Computed values

| crystal | system | functional | remark | infrared intensity (per cell, field normal to the surface) [km/mol] |
|---|---|---|---|---|
| a-SiO2 terminated by OH at an areal density of 4.1 nm⁻² | band of the symmetric N-C stretch of CH3 bonded to N (one mode per cell) at the reacting site after the step O-H* + O-Hf(C5H5)(NMe2)2* → (O)2Hf(C5H5)(NMe2)* + HNMe2 (earlier: HfCp(NMe2)3 binds at O-H and loses NMe2 as HNMe2), 1.5 nm² surface cell | GGA-PBEsol | not checked against measurements; one small patch, and a learned potential made the glass; the product may have lower forms | 32 |